Calculated properties

We ran PBEsol on a (110)-oriented slab of In (ca. 10 Å thick, outermost indium exchanged for silver) and found that its mean distance to the nearest neighbour is 2.801 Å, its height between the outermost atoms is 6.792 Å and its distance from a replaced site to the nearest atom of the rest of the film is 2.801 Å.

We ran r2SCAN on LiRhAl2 (Fm-3m) and found that its density of states within about 0.2 eV of the Fermi level is 0.352 states/eV per atom and its mean Fermi velocity is 8.614 10⁵ m/s.

We ran PBE on CdZnS2 (P6_3mc) and found that its volume is 23 Å³ per atom.

When a neutral Nb-on-Ti antisite in TiNbAlC (P-3m1) (32-atom cell) is calculated with LDA, the mean outward shift of the defect site's first shell of neighbours is 0.015 Å and the largest shift of a host atom is 0.027 Å.

When NaI3O8 (P-4) is calculated with PBE, the formation energy is -0.6 eV per atom.

We ran MACE-MPA-0 (machine-learned potential) on TiGe2O6 (C222) and found that its highest zone-centre vibration of the computed cell is 913.5 cm⁻¹.

We ran PBEsol on silicon on the nitrogen site in a sheet of BN (1/16 substitution) and found that its net spin moment of the cell is 1 μB and its largest spin moment on one atom is 0.148 μB.

We ran PBE on a (110)-oriented slab of TaC (~9 Å thick) and found that its density of states within about 0.2 eV of the Fermi level is 0.377 states/eV per atom.

When Ta substituting for Nb in NbSiC2 (P3m1) (1 in 9) is calculated with PBE, the density of states within about 0.4 eV of the Fermi level is 0.450 states/eV per atom.

We ran LDA on the (010) ScInN2 surface (C2/m) (film 8.2 angstroms in thickness) (remark: doubtful: it includes the strain energy of another functional's geometry) and found that its surface energy is 2.4 J/m².

We ran SevenNet-0+D3(BJ) (machine-learned potential) on W2MoS3Se3 (Cm) and found that its formation energy is -0.8 eV per atom.

We ran PBE on the (100) surface of CeFeSi (P4/nmm) (4.0 Å film) and found that its surface energy is 1.3 J/m².